Calculated properties

Formula & Symmetry & Theory & Shear modulus [GPa] & Young's modulus [GPa] \\
\hline
triclinic CaAs$_3$ & P$\bar{1}$, no. 2 & r2SCAN & 28 & 70 \\
orthorhombic Cu$_2$PSe$_3$ & Imm2, no. 44 & r2SCAN & 27 & 71 \\
orthorhombic SnAs$_4$O$_{12}$ & Pbcn, no. 60 & r2SCAN & 11 & 26 \\
scheelite-type yttrium arsenate & - & r2SCAN & 77 & 198 \\
trigonal Na$_2$PdC$_2$ & P$\bar{3}$m1, no. 164 & r2SCAN+rVV10 & 22 & 57 \\
tetragonal La$_3$RhSe$_2$ & I4/mmm, no. 139 & r2SCAN & 31 & 81 \\
tetragonal DyAgIn$_2$ & I4/mmm, no. 139 & r2SCAN & 36 & 93 \\
orthorhombic La$_2$In$_3$Bi$_3$ & Pmmm, no. 47 & r2SCAN+rVV10 & 24 & 64 \\
orthorhombic NdGeF & Cmcm, no. 63 & r2SCAN & 54 & 136 \\
tetragonal SrIr$_2$In$_2$ & I4/mmm, no. 139 & r2SCAN+rVV10 & 35 & 94 \\
monoclinic BaCuInF$_7$ & C2/c, no. 15 & r2SCAN+U & 27 & 69 \\
tetragonal In$_2$SnS & I$\bar{4}$2d, no. 122 & r2SCAN & 18 & 47 \\